First-principles data

At the LDA level, the Ca_i⁰ defect in CaBe2As2 in P-3m1, trigonal (supercell size: 45 atoms, reference: pure elements) (remark: doubtful: it includes the strain energy of another functional's geometry) shows an E_f of 0.90 eV.
According to PBE, the V_S⁰ defect in BiSI in Pnma, orthorhombic (supercell size: 24 atoms, reference: pure elements) has an E_f of 1.27 eV.